r²SCAN+U shifted to the HSE06 gap run on TiV15O24 (P1, triclinic) finished: n(589 nm) at 38° from the b axis = 2.45, index of refraction at 35° to the a-axis for a wavelength of 589 nm = 3.05, RI at 589 nm (56° from the c axis) = 3.16